First-principles data

| Formula | Space group | Case | Theory | Result |
|---|---|---|---|---|
| Nb6AlGa | Amm2 | - | LAK | density of states within about 0.2 eV of the Fermi level 0.490 states/eV per atom |
| HgPbCs$_{2}$Cl$_{6}$ | No. 225 | uniaxial strain ∥ [111]: -3.6% | r2SCAN | hole mass (harmonic mean over directions) 0.482 m_e; energy relative to the unstrained cell 3.090 meV/atom; uniaxial stress, positive in tension -0.793 GPa |